Simulation summary

Crystal; Space group; Case; Method; Remark; Result
SrLaMgTaO6; Pc; Ti on Ta's site; HSE; -; "E(-1/+1) - E_VBM 1.12 eV; E_CBM - E(-1/+1) 4.68 eV; E(-2/-1) - E_VBM 4.92 eV; E_CBM - E(-2/-1) 0.88 eV"
YAM (Y₄Al₂O₉); -; antisite Y on the Al sublattice, site 4e at 0.35 0.68 0.89; HSE; further charges may be stable; "E(0/+2) - E_VBM 0.86 eV; E_CBM - E(0/+2) 5.17 eV; E(-2/0) - E_VBM 5.70 eV; E_CBM - E(-2/0) 0.34 eV"